## Th$_{3}$Ir$_{2}$Ga$_{2}$ [Immm]
r²SCANh results
magnetic moment: 0.00 μB per atom

## Li$_{3}$NbTe$_{4}$ [P$\bar{4}$3m]
r²SCAN+rVV10 results
magnetic moment: 0.00 μB per atom

## ScRuSn2 [P-3m1]
DFT (r2SCAN) results
remark: the magnetic order is undecided
magnetic moment: 0.06 μB per atom

## Ba$_{2}$WS$_{5}$ [I4/mcm]
DFT (r2SCAN) results
magnetic moment: 0.00 μB per atom

## GeBPO$_{5}$ [P2$_{1}$2$_{1}$2$_{1}$]
r²SCAN+rVV10 results
magnetic moment: 0.00 μB per atom

## GaNbWO$_{6}$ [P2$_{1}$/c]
DFT (r2SCAN) results
magnetic moment: 0.00 μB per atom

## Y$_{3}$O$_{5}$ [C2]
DFT (r2SCAN) results
remark: the magnetic order is undecided
magnetic moment: 0.03 μB per atom

## Sc3N [R3m]
DFT (r2SCAN) results
magnetic moment: 0.00 μB per atom